Calculated properties

| Compound | Space group | Functional | Result |
|---|---|---|---|
| ordered Ba0.5Ca0.5Ag2 | P6/mmm | r2SCAN | field gradient Vzz (Ba) -3.45 ×10²¹ V/m²; field gradient's asymmetry (Ba) 0.00; quadrupole coupling size (Ba) 19.7 MHz; highest NQR line (Ba) 9.85 MHz; field gradient Vzz (Ca) 1.41 ×10²¹ V/m²; field gradient's asymmetry (Ca) 0.00 |
| Cr2Te2BrCl | Pmm2 | r2SCAN+rVV10 | field gradient Vzz (Br) -20.1 ×10²¹ V/m²; field gradient's asymmetry (Br) 0.15; quadrupole coupling size (Br) 150 MHz; highest NQR line (Br) 75.3 MHz; field gradient Vzz (Cl) -9.04 ×10²¹ V/m²; field gradient's asymmetry (Cl) 0.60 |
| Rb2CaNpO4 | P2/m | r2SCAN+U | field gradient Vzz (Ca) 3.30 ×10²¹ V/m²; field gradient's asymmetry (Ca) 0.20; quadrupole coupling size (Ca) 3.25 MHz; highest NQR line (Ca) 0.694 MHz |
| Cs3Sr2CaBr9 | P-3m1 | r2SCAN+rVV10 | field gradient Vzz (Sr) -0.109 ×10²¹ V/m²; field gradient's asymmetry (Sr) 0.00; quadrupole coupling size (Sr) 0.806 MHz; highest NQR line (Sr) 0.134 MHz; field gradient Vzz (Ca) 0.07 ×10²¹ V/m²; field gradient's asymmetry (Ca) 0.00 |
| Rb2SnIBr5 | I4mm | r2SCAN+rVV10 | field gradient Vzz (Rb) -0.60 ×10²¹ V/m²; field gradient's asymmetry (Rb) 0.01; quadrupole coupling size (Rb) 1.95 MHz; highest NQR line (Rb) 0.976 MHz; field gradient Vzz (Sn) -0.81 ×10²¹ V/m²; field gradient's asymmetry (Sn) 0.00 |
| CuAu6 | P4/mmm | r2SCAN | field gradient Vzz (Cu) -0.29 ×10²¹ V/m²; field gradient's asymmetry (Cu) 0.00; quadrupole coupling size (Cu) 1.53 MHz; highest NQR line (Cu) 0.764 MHz |
| SrY3Se4 | Cmmm | r2SCAN+rVV10 | field gradient Vzz (Sr) 0.54 ×10²¹ V/m²; field gradient's asymmetry (Sr) 0.52; quadrupole coupling size (Sr) 3.99 MHz; highest NQR line (Sr) 0.650 MHz |
| BaCa5 | Cm | r2SCAN | field gradient Vzz (Ba) 6.66 ×10²¹ V/m²; field gradient's asymmetry (Ba) 0.33; quadrupole coupling size (Ba) 38.0 MHz; highest NQR line (Ba) 19.3 MHz |